{"formula": "Sr3Rh4Si4", "sg": "I-43m", "xc": "DFT-r2SCAN", "intraband plasma frequency [eV]": 2.14, "v_F,rms [×10⁵ m/s]": 2.92, "product of resistivity and mean free path [×10⁻¹⁶ Ω m²]": 34.4}
{"formula": "Al7Mg2Sr3", "sg": "R-3m", "xc": "DFT-r2SCAN", "average partial charge on strontium by Bader partitioning [e]": 1.23, "average partial charge on magnesium by Bader partitioning [e]": 1.37, "average partial charge on aluminum by Bader partitioning [e]": -0.92}